First-principles data

## WC [P-6m2], randomly distributed substitutional Mo on W sites, 2.9 per 100 lattice sites, or 6% of the W sites
GGA-PBEsol results
N(EF): 0.15 states/(eV atom)

## α-cristobalite SiO2(101) with a single-silanol density of 4.9 nm⁻², band of the Si-O stretch of O bonded to Hf and Si (mixed with the Hf-O stretch of O bonded to Hf and Si; one mode per cell) at the reacting site after the step O-HfI3* + H → O-HfI2* + HI (earlier: HfI4 binds at O-H and loses I as HI), 1.6 nm² cell
GGA-PBEsol results
remark: not checked against measurements; the product may have lower forms
IR intensity per cell with the field normal to the surface: 290 km/mol